DFT results

Calculations on a (0001)-oriented surface of Fe₂O₃ (ferric oxide) (R3̄c) (6.6 Å thick) with WC yield a net magnetization of 0.93 μ_B/atom. Calculations on CoNiSi₂ (Pmm2) with r2SCAN+rVV10 yield a net magnetization of 0.12 μ_B/atom.